First-principles data

TeO2(101)–Cu3Au(111) interface by r2SCAN+rVV10 → spacing 2.21 Å